r2SCAN+rVV10 predicts that the reaction Si-C + H2O → Si-OH + H-C of one molecule with one Si-C bond in SiCO glass without hydrogen (carbon content 9 at.%, represented by Si₄₂C₁₀O₆₄) (at one 1.89 Å bond picked as typical, with the attacked Si bonded to 3 O and 1 C, and the leaving C to 4 Si at angles of 107°, 114° and 117° to the bond, at the transition state) (remark: the glass is a bond-switching model) has an imaginary frequency (rest of the glass fixed) of 953 cm-1, a distance between the attacked Si and the leaving C of 2.31 Å, a d(Si–O) between the attacked atom and the O from the molecule of 1.87 Å, a separation between the incoming molecule's O and the transferred H of 1.27 Å and a distance of the transferred hydrogen atom from the leaving carbon atom of 1.32 Å.